Calculated properties

| Crystal | System | Method | Remark | Nuclear quadrupole coupling constant C_Q of ⁷¹Ga [MHz] | EFG tensor asymmetry |
|---|---|---|---|---|---|
| low-density amorphous InGaZnO₄ (5.24 g/cm³) | Ga atom (neighbours O at 1.84, 1.85, 1.90 and 1.91 Å; nearest metal Zn at 3.07 Å; 2.88 Å from the defect) at interstitial H (charge +1; as a hydroxyl; nearest metals In at 2.4 Å, In at 2.6 Å, Ga at 2.9 Å, Ga at 3.0 Å and Zn at 3.2 Å) | HSE06 on r2SCAN geometries | such values missed their lab check; a learned potential made the glass | 29.3 | 0.27 |